At the N12 level, the (11-20) surface of KTe (dipotassium ditelluride) in P63/mmc (5.6 Å film) shows an E_vac − E_CBM of 1.9 eV. According to rev-vdW-DF2, S3 Se3 Ti2 Zr1 in R3 has a volume per atom of 21 Å3/atom. According to SCAN+rVV10, Mo1 O6 Sc2 in P42/mnm (remark: doubtful: it includes the strain energy of another functional's geometry) has a heat of formation of -3.2 eV/atom. At the CAM-B3LYP level, Mg2 Se4 Si1 in Fd-3m shows a volume per atom of 22 Å3/atom. According to r2SCAN, the (010) surface of Hf2 Mo1 Si2 Ti1 in P21/m (10.5 Å film) has a density of states within about 0.2 eV of the Fermi energy of 0.734 states/eV per atom. According to r2SCAN, a neutral missing arsenic atom (VAs) in As2 S1 Se3 Sn6 in P-1 (36-atom cell, from the pure elements) has a defect formation enthalpy ΔH_f of 0.4 eV. At the PBEsol+D3(BJ) level, the (11-20) surface of Al1 As3 Ga1 In1 in P3m1 (10.3 Å film) shows an ionization energy of 5.0 eV. According to r2SCAN, the (100) surface of ordered AlP0.4Sb0.6 in I-4m2 (6.2 Å film) has an average distance from each atom to its closest neighbor of 2.484 Å, a height difference between the highest and lowest nuclei in the film of 4.864 Å and a minimum atomic pair distance r_min of 2.358 Å.